Computed values

| Compound | Symmetry | System | observed | Functional | Result |
|---|---|---|---|---|---|
| SnGaSrH | #156 | - | - | DFT (PBE) | wavenumber of the lowest-lying optical phonon at the Brillouin zone centre (negative if imaginary) 97.19 cm⁻¹ |
| WS2 | - | nanosheet, uniaxially strained in-plane by +0.8%, normal to a shortest lattice vector | - | PET-OMat-S (machine-learned potential) | wavenumber of the lowest-lying optical phonon at the Brillouin zone centre (negative if imaginary) 285.5 cm⁻¹ |
| MoCr2O9 | #65 | - | - | PET-OMAD-S (machine-learned potential) | wavenumber of the lowest-lying optical phonon at the Brillouin zone centre (negative if imaginary) -525.8 cm⁻¹ |
| GeHf2O6 | #5 | - | - | MACE-MPA-0+D3(BJ) (machine-learned potential) | wavenumber of the lowest-lying optical phonon at the Brillouin zone centre (negative if imaginary) 88.17 cm⁻¹ |
| In4YN5 | #71 | - | - | PET-OMAD-S (machine-learned potential) | wavenumber of the lowest-lying optical phonon at the Brillouin zone centre (negative if imaginary) 99.02 cm⁻¹ |
| AuFeSi2 | #31 | - | - | PET-OMat-S (machine-learned potential) | wavenumber of the lowest-lying optical phonon at the Brillouin zone centre (negative if imaginary) 65.53 cm⁻¹ |
| K2NiF4-type PbBa2O4 | - | - | - | DFT (PBE) | wavenumber of the lowest-lying optical phonon at the Brillouin zone centre (negative if imaginary) 59.58 cm⁻¹; mean electronic dielectric constant ε∞ 5.188; n_avg (long-wavelength limit, mean over directions) 2.278 |
| cubic NbLuPb2O6 | - | - | - | DFT (PBEsol) | wavenumber of the lowest-lying optical phonon at the Brillouin zone centre (negative if imaginary) -186.1 cm⁻¹ |
| C | Fd-3m | +3.6% biaxial strain in the (001) plane | - | DFT (PBEsol) | wavenumber of the lowest-lying optical phonon at the Brillouin zone centre (negative if imaginary) 1218 cm⁻¹ |
| Hf2PbSnO6 | #38 | - | - | SevenNet-0 (machine-learned potential) | wavenumber of the lowest-lying optical phonon at the Brillouin zone centre (negative if imaginary) -47.36 cm⁻¹ |
| wurtzite InN | #186 | - | - | PET-MAD-S 1.6+D3(BJ) (machine-learned potential) | wavenumber of the lowest-lying optical phonon at the Brillouin zone centre (negative if imaginary) 87.12 cm⁻¹ |
| Pb7SSe3Te3 | #8 | - | - | GFN1-xTB (tight binding) | wavenumber of the lowest-lying optical phonon at the Brillouin zone centre (negative if imaginary) -157.6 cm⁻¹ |
| In3Al2GaO9 | P-3m1 | - | - | MACE-MPA-0 (machine-learned potential) | wavenumber of the lowest-lying optical phonon at the Brillouin zone centre (negative if imaginary) -327.6 cm⁻¹ |
| Co2IrNiAs2 | P-62m | - | - | PET-OMat-S (machine-learned potential) | wavenumber of the lowest-lying optical phonon at the Brillouin zone centre (negative if imaginary) -30.08 cm⁻¹ |
| TaW3CN3 | P3m1 | - | - | PET-MAD-S 1.6 (machine-learned potential) | wavenumber of the lowest-lying optical phonon at the Brillouin zone centre (negative if imaginary) 65.77 cm⁻¹ |
| CsCl-type LiPd | #221 | (001) biaxial strain, ε = -1% | - | PET-OMAD-S (machine-learned potential) | wavenumber of the lowest-lying optical phonon at the Brillouin zone centre (negative if imaginary) 389.0 cm⁻¹ |
| In2PSb | P-4m2 | - | - | MACE-MPA-0+D3(BJ) (machine-learned potential) | wavenumber of the lowest-lying optical phonon at the Brillouin zone centre (negative if imaginary) 50.03 cm⁻¹ |
| monoclinic InSe | - | (001) biaxial strain, ε = +3.6% | - | vdW-DF-cx | wavenumber of the lowest-lying optical phonon at the Brillouin zone centre (negative if imaginary) 32.95 cm⁻¹ |
| ordered Cd0.5Zn0.5Se | #160 | (0001) biaxial strain, ε = +1.5% | - | DFT (PBEsol) | wavenumber of the lowest-lying optical phonon at the Brillouin zone centre (negative if imaginary) 41.90 cm⁻¹ |
| TaK2SbO6 | #225 | - | - | DFT (PBE) | wavenumber of the lowest-lying optical phonon at the Brillouin zone centre (negative if imaginary) 124.3 cm⁻¹ |
| alpha-Mg3Sb2 | - | - | - | PET-OMAD-S (machine-learned potential) | wavenumber of the lowest-lying optical phonon at the Brillouin zone centre (negative if imaginary) 75.42 cm⁻¹ |
| ordered Sn0.25Si0.75 | #115 | - | - | MACE-MPA-0 (machine-learned potential) | wavenumber of the lowest-lying optical phonon at the Brillouin zone centre (negative if imaginary) 109.8 cm⁻¹ |
| Sn2Ge2Se3Te | #123 | - | - | PET-OMAD-S (machine-learned potential) | wavenumber of the lowest-lying optical phonon at the Brillouin zone centre (negative if imaginary) -110.0 cm⁻¹ |
| ScKO2 | #166 | (0001) biaxial strain, ε = -0.8% | - | DFT (PBE) | wavenumber of the lowest-lying optical phonon at the Brillouin zone centre (negative if imaginary) 120.9 cm⁻¹ |
| Al2CoCu | #225 | in the IrCoAl2 lattice | - | DFT (PBEsol) | wavenumber of the lowest-lying optical phonon at the Brillouin zone centre (negative if imaginary) 144.3 cm⁻¹ |
| zinc-blende BP | #216 | [111] axis strained uniaxially by -1.5% | unstrained BP (F-43m): electronic permittivity 7.8 (300 K) | PBE+D3(BJ) | wavenumber of the lowest-lying optical phonon at the Brillouin zone centre (negative if imaginary) 825.7 cm⁻¹; mean electronic dielectric constant ε∞ 9.187 |
| Zn2HgCdS4 | #156 | (10-10) biaxial strain, ε = +1% | - | Stillinger-Weber (force field) | wavenumber of the lowest-lying optical phonon at the Brillouin zone centre (negative if imaginary) 39.06 cm⁻¹ |
| tetragonal BaO2 | - | - | refractive index 1.775 (at 589 nm, middle principal value) | DFT (PBE) | wavenumber of the lowest-lying optical phonon at the Brillouin zone centre (negative if imaginary) 131.6 cm⁻¹; mean electronic dielectric constant ε∞ 3.527; n_avg (long-wavelength limit, mean over directions) 1.878 |
| Ti2TaNbRu4 | Pmmm | - | - | DFT (PBE) | wavenumber of the lowest-lying optical phonon at the Brillouin zone centre (negative if imaginary) 105.4 cm⁻¹ |
| ilmenite-type ZnSnO3 | R-3 | +3% biaxial strain in the (0001) plane | - | DFT (PBEsol) | wavenumber of the lowest-lying optical phonon at the Brillouin zone centre (negative if imaginary) 103.5 cm⁻¹ |
| Na2SO4-III | - | - | - | PET-OMat-S (machine-learned potential) | wavenumber of the lowest-lying optical phonon at the Brillouin zone centre (negative if imaginary) 27.09 cm⁻¹ |
| ordered Si0.5Sn0.5 | #15 | (001) biaxial strain, ε = -0.5% | - | DFT (PBE) | wavenumber of the lowest-lying optical phonon at the Brillouin zone centre (negative if imaginary) 56.54 cm⁻¹ |